Simulation summary

DFT (PBEsol) run on Ru₄GeSi₃ [R3], Ga(Ge) defect, 1 in 4 finished: substitution energy = 0.0 eV
PBE+D3(BJ) run on Ga₄Se₃S [P3m1], C(Ga) defect (site 2 of 4), 1 in 16 finished: substitution energy = 4.7 eV
DFT (PBE) run on Ge₂SiN₄ [P2₁/m], C(N) defect (site 3 of 4), 1 in 16 finished: substitution energy = 2.8 eV
DFT (PBE) run on Ca5Si3 [Fmmm], Sn substituting for Si (8-fold site), 1 in 12 (remark: doubtful: it includes the strain energy of another functional's geometry) finished: substitution energy = -0.8 eV
MACE-MPA-0 (machine-learned potential) run on ReFeAs [P6̄2m], P(As) defect (3-fold site), 1 in 9 finished: substitution energy = -1.7 eV
revPBE run on SnSiO₄ [P4̄2₁m], Bi(Sn) defect, 1 in 4 (remark: doubtful: it includes the strain energy of another functional's geometry) finished: substitution energy = 3.2 eV
vdW-DF-C09 run on Ga₂S₂Te [I4₁md], Sn(Ga) defect, 1 in 12 (remark: doubtful: it includes the strain energy of another functional's geometry) finished: substitution energy = 1.5 eV
PBE+D3 run on cubic barium tin oxide [Pm3̄m], Cl(O) defect, 1 in 24 (remark: doubtful: it includes the strain energy of another functional's geometry) finished: substitution energy = 3.0 eV
SevenNet-l3i5 (machine-learned potential) run on BaPtP [P213], S substituting for P, 1 in 8 finished: substitution energy = -0.2 eV
MACE-MPA-0 (machine-learned potential) run on Ta [Im-3m], Mo substituting for Ta, 1 in 32 finished: substitution energy = -0.4 eV
PET-MAD-S 1.6 (machine-learned potential) run on NaTl-type LiZn, Cd(Zn) defect, 1 in 16 finished: substitution energy = 0.0 eV
PET-OMat-S (machine-learned potential) run on MgCdSn₂O₆ [R3], Cu(Mg) defect, 1 in 4 finished: substitution energy = 5.2 eV
DFT (PBEsol) run on HfTiSi₂ [P2₁/m], Sb(Si) defect (next to 4 Hf, 2 Si and 3 Ti), 1 in 16 (remark: doubtful: it includes the strain energy of another functional's geometry) finished: substitution energy = 2.2 eV
DFT (r2SCAN) run on Zr₂As₃Se [P4mm], Cl(Se) defect, 1 in 4 finished: substitution energy = 0.4 eV
DFT-LDA run on WMoS₄ [R3m], P(S) defect (site 3 of 4), under +1% of biaxial strain in the (0001) plane, 1 in 16 (remark: doubtful: it includes the strain energy of another functional's geometry) finished: substitution energy = 1.7 eV
DFT (PBE) run on CeCo₂Si₂ [I4/mmm], La(Ce) defect, 1 in 5 (remark: doubtful: it includes the strain energy of another functional's geometry) finished: substitution energy = 0.2 eV
DFT (r2SCAN) run on HgZn₂S₃ [P3m1], Se(S) defect (site 5 of 6), 1 in 18 finished: substitution energy = 0.2 eV
PBE+D3(BJ) run on Ti₄S₂Se₃Te₃ [P3m1], As(Te) defect (site 3 of 3), 1 in 9 finished: substitution energy = 1.1 eV
DFT (PBE) run on Sn₇Ge [P4̄3m], Ga(Ge) defect, 1 in 4 (remark: doubtful) finished: substitution energy = -0.1 eV
DFT (PBE) run on MgZn5O6 [P3m1], N substituting for O (site 2 of 6), 1 in 18 finished: substitution energy = 4.5 eV
PET-OMAD-S (machine-learned potential) run on Nb4FeSi [P4/mcc], Ga substituting for Si, 1 in 4 finished: substitution energy = 0.9 eV
PET-MAD-S 1.6+D3(BJ) (machine-learned potential) run on CsRbAgSbCl₆ [F4̄3m], As(Sb) defect, 1 in 4 finished: substitution energy = 0.8 eV
DFT (PBEsol) run on ruthenium aluminide [P4/mmm], Ge(Al) defect, under -2.4% of biaxial strain in the (001) plane, 1 in 16 finished: substitution energy = 0.3 eV
DFT-LDA run on InGa₃Se₃S [P3m1], Al(In) defect, 1 in 4 (remark: doubtful: it includes the strain energy of another functional's geometry) finished: substitution energy = -0.7 eV
PET-MAD-S 1.6 (machine-learned potential) run on tungstic oxide [P4̄2₁m], vanadium dopant on a tungsten site, 1 in 8 finished: substitution energy = 1.6 eV
MACE-MPA-0 (machine-learned potential) run on Sr₂ZrTiO₆ [I4/m], N(O) defect (6-fold site), 1 in 24 finished: substitution energy = 4.5 eV
WC run on SrAl₄ [I4/mmm], Ba(Sr) defect, 1 in 5 (remark: doubtful: it includes the strain energy of another functional's geometry) finished: substitution energy = -0.1 eV
PET-OMAD-S (machine-learned potential) run on WMo₃N₄ [Cm], vanadium dopant on a tungsten site (site 1 of 2), 1 in 4 (remark: doubtful) finished: substitution energy = -1.7 eV
r²SCAN+rVV10 run on calcite-type strontium carbonate [R3̄c], Mg(Sr) defect, 1 in 8 (remark: doubtful: it includes the strain energy of another functional's geometry) finished: substitution energy = 1.4 eV
DFT (PBEsol) run on Li₂CdZnF₆ [R3], Pb(Li) defect (3-fold site), 1 in 8 finished: substitution energy = 4.5 eV
DFT (PBEsol) run on Si3CGe2 [I-4m2], N substituting for C, 1 in 5 (remark: doubtful: it includes the strain energy of another functional's geometry) finished: substitution energy = -2.4 eV
DFT (PBE) run on chalcopyrite silver aluminum diselenide, Sn(Al) defect, 1 in 8 finished: substitution energy = 1.9 eV